First-principles data

Q: What does r²SCAN+U give for Ni2FeF6 (Pbcn)?
A: The rigidity modulus is 36 GPa and the Young's modulus is 97 GPa.

Task: estimate the DFT-PBEsol result for Sc<sub>7</sub>MoN<sub>8</sub> (P4/mmm, #123).
Answer: rigidity modulus 178 GPa and Young's modulus 425 GPa

Task: estimate the DFT-r2SCAN result for Rb2KBa2W2O8(AsO4) (P-1).
Answer: rigidity modulus 14 GPa and Young's modulus 35 GPa

Task: estimate the DFT-r2SCAN result for La<sub>2</sub>BeO<sub>4</sub> (Pnma, #62).
Answer: rigidity modulus 46 GPa and Young's modulus 120 GPa